First-principles data

DFT-PBEsol run on Ta2AuAl (P4mm, tetragonal), (110) surface plane, film thickness 4.0 Å finished: electronic DOS in a window of about ±0.2 eV centered on the Fermi energy = 0.905 states/eV per atom
r2SCAN+SOC run on Pt8In2P (Cmmm, orthorhombic) finished: electronic DOS in a window of about ±0.4 eV centered on the Fermi energy = 0.423 states/eV per atom
MACE-MPA-0 (machine-learned potential) run on La6Sn2Te3S (P-1), neutral Sn-on-Te antisite (site 1 of 2), 36-atom cell, from the pure elements finished: E_form = 1.96 eV
SCAN+rVV10 run on VMnFeAl (F-43m, cubic), Sn_Al defect, 1 out of 8 (remark: doubtful: the cells may be in different spin or electronic states, so their differences needn't come from the stated change) finished: spin polarisation near the Fermi level = -94.29 %, maximum atom-resolved spin moment = 1.435 Bohr magnetons
GAM run on Ti2TaIr, slab model of the (110) surface, about 9 Å thick, with nickel in place of the outermost iridium finished: vacuum work function = 4.05 eV
TASK run on Mg2Al3GaS4Se4 (P1, triclinic) (remark: doubtful) finished: m_h* (harmonic average over directions) = 1.574 m_e
hybrid DFT (HSE06) run on karrooite (MgTi2O5) (Cmcm) finished: calculated maximum gap around the Fermi energy = 4.542 eV, calculated E_LUMO − E_HOMO = 4.542 eV [measured: band gap 3.4 eV (pseudobrookite)]
DFT-PBEsol run on La2Pd3Zn6 (P-62m, hexagonal), (10-10) surface plane, film thickness 19.8 Å finished: surface formation energy = 1.17 J/m²
PBEsol+DMFT run on CoCuIn (Cmcm, orthorhombic) finished: largest long-lived d-shell local moment in the paramagnetic state = 0.825 Bohr magnetons, instantaneous d-shell moment (maximum over sites) = 1.574 Bohr magnetons
hybrid DFT (HSE06) run on NiAs-type TiS, Bi_Ti defect, 1 out of 18 finished: substitution energy E_sub = 6.28 eV
r2SCAN+rVV10 run on MoOBr4 (I4, tetragonal) finished: a = 8.884 Å, c = 3.933 Å
DFT-PBEsol run on SrPtNiGa2 (P4/nmm, tetragonal), V_Ga[0] defect (4-fold site), calculated in a cell of 30 atoms finished: electronic DOS in a window of about ±0.4 eV centered on the Fermi energy = 0.510 states/eV per atom
DFT-PBEsol run on CsK2YbP2O8 (P-3m1, trigonal), Yb_K[0] defect, calculated in a cell of 28 atoms (remark: 4f levels left out; 4f moments left out) finished: total spin moment per cell = 1.001 Bohr magnetons, maximum atom-resolved spin moment = 0.123 Bohr magnetons
MS-PBEl run on NbGe, slab model of the (001) surface, about 10 Å thick, with manganese in place of the outermost niobium finished: net spin moment = 0.41 μ_B/atom
DFT-PBEsol run on HfZr2Ag (P4/mmm, tetragonal), (110) surface plane, film thickness 8.9 Å finished: surface formation energy = 1.83 J/m²
DFT (r2SCAN) run on Ca3Pd2Sn3 (P-1, triclinic), V_Sn[0] defect (3-fold site), 32-atom simulation cell, with respect to the elemental phases finished: E_form = 2.21 eV
LC-ωPBE run on ZnHgV2O7 (C2, monoclinic) finished: median photon energy of the optical transitions = 13.16 eV
DFT (LDA) run on Y2PbTe4 (C2/m) (remark: doubtful: it includes the strain energy of another functional's geometry) finished: ΔH_f = -1.08 eV atom⁻¹
r2SCAN+SOC run on ScRh3 (Pm-3m), (111) surface, 4.5 Å film finished: vacuum work function = 4.45 eV
DFT-PBEsol run on In2GaAlP4 (Pc, monoclinic), In_P[0] defect (next to 1 Al, 2 Ga and 1 In), calculated in a cell of 32 atoms (remark: doubtful: the moment doesn't fit the electron count, so bands are partly filled on this k-mesh) finished: total spin moment per cell = 0.638 Bohr magnetons, maximum atom-resolved spin moment = 0.071 Bohr magnetons
hybrid DFT (HSE06) run on RuFeIrSi (F-43m), (110) surface, 4.2 Å film (remark: doubtful: it includes the strain energy of another functional's geometry) finished: surface formation energy = 2.27 J/m²
PET-OMat-S (machine-learned potential) run on Fe3Co5 (R-3m, rhombohedral), V_Fe[0] defect (site 2 of 2), 32-atom supercell, Fe-rich conditions finished: E_form = 1.73 eV
r2SCAN+rVV10 run on ordered Sn0.5Ge0.5Te (Pmc2_1, orthorhombic), freestanding sheet, 2-layer (remark: doubtful: the cells may differ in a second way, such as a distortion that only some of them made, so their differences needn't come from the stated change) finished: VBM depth below vacuum = 3.92 eV
DFT-PBEsol run on CoCuSn4 (P4/mmm, tetragonal) finished: elastic constant C33 = 142.5 GPa, elastic constant C44 = 32.82 GPa, Hill-averaged Poisson ratio = 0.326, longitudinal wave speed c_L in a polycrystal = 4.080 km/s, speed of sound (shear waves, polycrystal) = 2.072 km/s, θ_D^el = 253.7 K
DFT-PBEsol run on MgFe3O5 (Cmcm, orthorhombic) (remark: not the ground state; doubtful) finished: ΔH_f = -1.51 eV atom⁻¹
optB88-vdW run on HfPt2S6 (R-3, rhombohedral) finished: m_h* (harmonic average over directions) = 1.093 m_e
PET-MAD-S 1.6+D3(BJ) (machine-learned potential) run on CsMgTlCl6 (P312), (11-20) surface, 13.3 Å film finished: surface formation energy = 0.25 J/m²
HSE12 run on YbIr, slab model of the (110) surface, about 12 Å thick, with cobalt in place of the outermost iridium (remark: doubtful) finished: vacuum work function = 2.34 eV
DFT-PBEsol run on Mg4NiO5 (C2/m, monoclinic), (100) surface plane, film thickness 12.8 Å finished: net spin moment = 0.21 μ_B/atom
DFT-PBEsol run on LaRuCoB2 (I-4m2), neutral B-on-Ru antisite, 25-atom cell finished: electronic DOS in a window of about ±0.4 eV centered on the Fermi energy = 0.523 states/eV per atom
DFT (r2SCAN) run on BaNi3 (P6_3/mmc, hexagonal), Y_Ba defect, 1 out of 8 finished: a = 4.079 Å, c = 10.41 Å, doped-site bond distance d_avg, averaged over the 2 nearest neighbours = 2.612 Å, volume change per atom = -2.338 %
DFT-PBEsol run on Ru2O5 (C2/c, monoclinic), N_O defect (site 3 of 3), 1 out of 20 finished: substitution energy E_sub = 2.76 eV